Computed values

amorphous multicomponent oxide with In, Ga and Zn cations in a mole ratio of 1:4:1, Ga atom (bonded to 4 O; to 5 O without the defect; 2.48 Å from the defect) at interstitial H (charge -1; as a hydroxyl; nearest metals Ga at 2.5 Å, Zn at 2.5 Å, Ga at 2.5 Å, Ga at 2.5 Å and Ga at 2.7 Å) | r2SCAN (remark: not checked against measurements; a learned potential made the glass; metals trap two of the electrons, and in HSE06 such forms are almost never as stable as charge +1; includes a lasting rearrangement of the glass; without the cell's charged background, about 0.2 eV higher per unit of positive charge; with the core hole its sign may differ) | initial-state Ga 1s core-level binding energy shift relative to the Ga average in the defect-free film 0.11 eV | initial-state Ga 1s core-level binding energy shift relative to the same atom in the defect-free structure 0.25 eV
HfO2 [Pca21], interstitial Cr, in the lowest form on its migration path | HSE06 (remark: the supercell may bias an open shell's anisotropy; not checked against measurements) | lowest principal value of the force dipole tensor at defect charge q = 0 (positive when it dilates the crystal) 12.2 eV | middle principal value of the elastic dipole tensor P<sub>ij</sub> at q = 0 (positive = expands the crystal) 15.2 eV | highest principal component of the elastic dipole tensor, P<sub>max</sub> (charge state 0, positive for expansion of the host) 17.4 eV
InGaZnO<sub>4</sub> (amorphous, quench rate = 3 K/ps), O atom (neighbours Ga at 1.81 Å (which has 4 O), Zn at 1.94 Å (5 O), Zn at 1.99 Å (3 O); 2.85 Å from the defect) at an O vacancy (charge 0; the missing O was bonded to 1 In, 1 Ga and 1 Zn; nearest metals In at 1.7 Å, Zn at 2.0 Å, Ga at 2.1 Å, Zn at 2.8 Å and Ga at 3.1 Å) | r²SCAN with half a core hole (remark: such values missed their lab check; a learned potential made the glass; it may ionize in a larger cell) | O K-edge absorption onset shift relative to the same atom without the defect -0.19 eV | E<sub>centroid</sub>(with defect) − E<sub>centroid</sub>(without defect) for the same atom's O K-edge absorption 0.15 eV
α-arsenic telluride [C2/m, monoclinic], nickel atom occupying an arsenic lattice site, 4i Wyckoff site, 6 Te neighbours, mean distance 2.88 Å, chemical potentials set to the elemental phases | r²SCAN+rVV10 with HSE06 band edges (remark: not checked against measurements) | defect formation energy E^f for a mid-gap Fermi level -0.04 eV | preferred defect charge q with the electron chemical potential at mid-gap 0.00 e
oxygen vacancy with added hydrogen near the interface between Si<sub>4</sub>O<sub>5</sub>N<sub>2</sub> and (001) silicon, 0.6 Å into the a-Si<sub>4</sub>O<sub>5</sub>N<sub>2</sub> from interface 1 | r2SCAN (remark: one site in one model; not checked against measurements) | passivation energy relative to H<sub>2</sub> molecules (negative if exothermic) with the Fermi level at Si midgap -0.84 eV
the reaction SiH2Cl2* → SiHCl2* + H* on Si-terminated NbSi2(10-12) precovered with 16.3 F per nm², 1.53 nm² cell | harmonic transition-state theory on RPBE//rev-vdW-DF2 (remark: the surface itself rearranges; the layer rearranges into a lower form than its reference; it may split as it lands; the layer has a lower arrangement that the search missed; counts from the reactant's rearranged layer; may include a further rebuilding of the surface; no saddle, and the path may rise further; the reactant is unbound in this method, so this means little) | log10 k<sub>f</sub>(200 °C) in s⁻¹ -4.2 | log10 k<sub>f</sub>(300 °C) in s⁻¹ -1.2 | log10 k<sub>f</sub>(400 °C) in s⁻¹ 0.9
reaction Hf(MeCp)(NH2)* + H* → Hf(NH2)* + MeCpH* on Hf/N-terminated HfN(100), MeCpH: 1-methylcyclopentadiene | optB88-vdW//rev-vdW-DF2 (remark: the same calculation in rev-vdW-DF2 missed its lab check; only an estimate, as no saddle converged) | ΔE‡ from the separately adsorbed reactants 3.30 eV
atomic C adsorbate on the Si-terminated ZrSi<sub>2</sub> (021) facet, cell axes with c < a < b, C density 1.6 nm⁻², most stable configuration | BEEF-vdW on rescaled rev-vdW-DF2 geometries (remark: the same calculation in rev-vdW-DF2 missed its lab check on pure metals) | formation energy of adsorbed carbon from CH<sub>4</sub>(g) with 2 H<sub>2</sub>(g) as byproduct (negative means exothermic) 1.53 eV
rhodium silicide [Pnma, orthorhombic], phosphorus hopping between interstitial positions, at the highest saddle point of the 3D migration path, P with 4 Si and 6 Rh neighbors and host Si off-site, while at the energy minimum P displaces one Si and sits on its site | r2SCAN | lowest of the three local vibrational mode energies of P (host atoms fixed) 34 meV | second-lowest of the three local vibrational mode energies of P (host atoms fixed) 42 meV | ħω_max of the three P modes (fixed host) 54 meV
one Sn adatom at the A step of Ru(0001), the step with a square microfacet | transition-state theory on RPBE with PBEsol's prefactor (remark: the same calculation in r2SCAN+rVV10 missed its lab check on barriers; the prefactor is assumed, and may be tenfold off) | exchange-mediated step-descent rate per path, 25 °C 0.24 s⁻¹ | exchange-mediated step-descent rate per path, 100 °C 88 s⁻¹ | exchange-mediated step-descent rate per path, 250 °C 75000 s⁻¹ | exchange-mediated step-descent rate per path, 400 °C 3.2e+06 s⁻¹
gas-phase dissociation Ti(MeCp)H3 → TiH3 + MeCp | PBE0-D3(BJ)//ωB97X-D3(BJ) (remark: not checked against measurements) | dissociation energy at 0 K 3.86 eV
amorphous gallium zinc oxide with an atomic Ga:Zn ratio of 1:2, Ga atom (bonded to 4 O; 3.84 Å from the defect) at an O vacancy (charge +2; the missing O was bonded to 1 Ga and 3 Zn; nearest metals Zn at 2.3 Å, Zn at 2.8 Å, Zn at 3.3 Å, Zn at 3.3 Å and Zn at 3.6 Å) | r2SCAN (remark: not checked against measurements; a learned potential made the glass; includes a lasting rearrangement of the glass; without the cell's charged background, about 0.2 eV higher per unit of positive charge; with the core hole its sign may differ) | initial-state Ga 1s core-level binding energy shift relative to the Ga average in the defect-free film -0.10 eV | initial-state Ga 1s core-level binding energy shift relative to the same atom in the defect-free structure 0.03 eV